DFT results

- amorphous SiO$_2$ with 4.1×10¹⁴ OH/cm², reaction O-H* + HfCp(NMe2)3 → O-Hf(C5H5)(NMe2)2* + HNMe2 (HfCp(NMe2)3 = (cyclopentadienyl)tris(dimethylamido)hafnium) at a full inhibitor layer of butylphosphonic acid (bound by BuPO3H2 + OH* → PC4H10O3* + H2O; 3.4 per nm²), less one molecule per cell,, cell footprint 1.45 nm²: HSE06-D3(BJ)//r2SCAN+rVV10 (remark: not checked against measurements; a spectator ligand has slipped on or left its metal; one patch of a glass that a learned potential made; the slab has a lower form) apparent activation energy relative to the separated reactants 0.13 eV, activation barrier from the adsorbed state 1.23 eV, inhibitor-induced shift in transition-state energy (inhibited minus uninhibited surface, each at its best site) 1.80 eV, E(adsorbed products) − E(separated reactants) -0.20 eV, ΔE, separated reactants → separated products -0.37 eV